With r2SCAN, we obtain for P on Si's site next to Ti on Si's site in 4H-SiC (space group P63mc) (4H polytype, charge +1, on the Si site with 4 C at 1.88 to 1.89 Å, atom: C with 1 P at 1.78 Å, 2 Si at 1.90 Å and 1 Ti at 2.05 Å, 1.8 Å from the defect) a net Bader charge on C in the ground state of -2.34 e and a change in C Bader charge relative to the perfect crystal of 0.39 e.
Calculations on a C atom (in CH3In; bonded to 3 H and In) of the adsorbed product of the step InMe2* → InMe* + Me* (earlier: InMe3 dissociates at its bond to Me) on clean TiN(100) surface (adsorbate coverage of 0.86 per nm²) with r2SCAN on r2SCAN+rVV10 geometries (remark: the program warned about the relaxation's electronic state; the product may have lower forms) yield a net Bader charge of the carbon atom in the ground state of -0.42 e, a Bader charge on C in the core-hole state, including the charge of the hole of -1.21 e and a change in adsorbate Bader electron population from the ground state to the core-hole state (overestimates electron transfer) of 0.56.
Calculations on a C atom (in C2H6In; bonded to 3 H and In; C-In 2.15 Å) of the adsorbed product of the step O-H* + InMe3 → O-InMe2* + CH4 on Al₂O₃ (amorphous, 7.2 surface OH per nm²) (adsorbate coverage of 0.90 per nm²) with r2SCAN on r2SCAN+rVV10 geometries (remark: one small patch, and a learned potential made the glass; the surface is metastable, as it has a lower form; the product may have lower forms) yield a net Bader charge of the carbon atom in the ground state of -0.38 e, a Bader charge on C in the core-hole state, including the charge of the hole of -1.23 e and a change in adsorbate Bader electron population from the ground state to the core-hole state (overestimates electron transfer) of 0.15.
With r2SCAN on r2SCAN+rVV10 geometries, we obtain for a C atom (in C6H8Ir; bonded to 2 H and 2 C; one of 2 alike) of the adsorbed product of the step O-H* + Ir(MeCp)(chd) → O-Ir(chd)* + MeCpH (chd = 1,3-cyclohexadiene) on α-cristobalite SiO₂ (101) with silanol number α_OH = 4.9 nm⁻² (single silanols) (adsorbate coverage of 0.61 per nm²) (remark: the product may have lower forms) a net Bader charge of the carbon atom in the ground state of 0.07 e, a Bader charge on C in the core-hole state, including the charge of the hole of -1.08 e and a change in adsorbate Bader electron population from the ground state to the core-hole state (overestimates electron transfer) of 0.11.
Calculations on a C atom (in C8H22N2Si; bonded to N and 3 C; C-N 1.48 Å, C-C 1.53 Å) of reacted SiH2(NHtBu)2 (turned into C8H23N2Si (with H from the slab, on Ru)) on Ru(0001) fully covered with fcc-site H (adsorbate coverage of 0.63 per nm²) with r2SCAN on r2SCAN+rVV10 geometries (remark: other products may be lower; the hole is probably overscreened in this small cell; a charge-transfer final state, so the main line may lie higher) yield a Bader charge on C in the core-hole state, including the charge of the hole of -0.67 e and a change in adsorbate Bader electron population from the ground state to the core-hole state (overestimates electron transfer) of 0.42.
With r2SCAN, we obtain for an added carbon atom in amorphous W₂C (in one cell, at the highest saddle of the easiest endless path, with nearby atoms W 1.91, W 1.92, W 2.10, W 2.40 Å away) (remark: a learned potential made the glass) a Bader charge on C of -1.25 e, a rough estimate of the partial volume of carbon of 8.8 Å^3 and a maximum host-atom displacement d_max (found for carbon) of 0.55 Å.
Calculations on a C atom (in CH3Zn; bonded to 3 H and Zn) of reacted ZnMe2 (split into CH3Zn (on Co) and CH3 (on Co)) on clean (0001) surface of cobalt (adsorbate coverage of 1.19 per nm²) with r2SCAN on r2SCAN+rVV10 geometries (remark: other products may be lower) yield a net Bader charge of the carbon atom in the ground state of -0.32 e.
With r2SCAN, we obtain for C migration by the interstitial mechanism in MoN (space group Pnma) (at rest C takes a site of N and pushes that atom out, at the highest saddle for diffusion within the (100) plane, C next to 2 N) a Bader charge on C of -0.15 e and a carbon atomic volume V from Bader partitioning of 6.0 Å^3.
Calculations on a C atom (in a molecule with no bond to the surface; bonded to H and 2 C; one of 4 alike) of intact adsorbed benzotriazole on OH/H-terminated Si(100)-(2×1) (one of each per dimer, all OH on the same side of the dimer row) (adsorbate coverage of 0.85 per nm²) with r2SCAN on r2SCAN+rVV10 geometries (remark: the surface is metastable, as it has a lower form) yield a net Bader charge of the carbon atom in the ground state of -0.02 e, a Bader charge on C in the core-hole state, including the charge of the hole of -1.21 e, a change in adsorbate Bader electron population from the ground state to the core-hole state (overestimates electron transfer) of 0.07 and a max–min spread in initial-state C 1s chemical shifts among like atoms of 0.22 eV.
Calculations on a C atom (in C2H6Ga; bonded to 3 H and Ga; one of 2 alike) of reacted GaMe3 (split into C2H6ClGa (with Cl from the slab, on Cl) and CH3 (on Ge)) on Si₀.₅Ge₀.₅(100)-2×1 with 1 ML of Cl (one on every dimer atom) (adsorbate coverage of 0.82 per nm²) with r2SCAN on r2SCAN+rVV10 geometries (remark: one random arrangement of the alloy; other products may be lower) yield a net Bader charge of the carbon atom in the ground state of -0.39 e, a Bader charge on C in the core-hole state, including the charge of the hole of -1.21 e, a change in adsorbate Bader electron population from the ground state to the core-hole state (overestimates electron transfer) of 0.18 and a max–min spread in initial-state C 1s chemical shifts among like atoms of 0.05 eV.
With r2SCAN on r2SCAN+rVV10 geometries, we obtain for a C atom (bonded to 2 H, C and Al; one of 2 alike) of intact adsorbed AlEt3 on monoclinic HfO₂(-111) fluorinated to 18.3 F atoms/nm² (adsorbate coverage of 0.76 per nm²) (remark: the surface is metastable, as it has a lower form; partly dissociated, with a bond stretched by over 18%; a bond of the surface opens) a net Bader charge of the carbon atom in the ground state of -0.72 e, a Bader charge on C in the core-hole state, including the charge of the hole of -1.34 e, a change in adsorbate Bader electron population from the ground state to the core-hole state (overestimates electron transfer) of 0.11 and a max–min spread in initial-state C 1s chemical shifts among like atoms of 0.16 eV.